Computed values

formula & symmetry & case & functional & remark & isotropic HFCC of ²⁹Si [MHz] & ²⁹Si anisotropic hyperfine parameter b (with A∥ = a + 2b) [MHz] \\
\hline
diamond cubic Si & Fd-3m & substitutional S paired with the vacancy (S_Si–Vac_Si), charge -1, spin 1/2, about Cs symmetry, nucleus: Si with 4 Si at 2.36 to 2.37 Å, 4.06 Å from the atom with the most spin, mean of 2 alike & r²SCAN on HSE06 geometries & sensitive to the k-mesh; rough, as it's sensitive to the k-mesh; the isotropic part lacks core polarization & -16.1 & -2.20 \\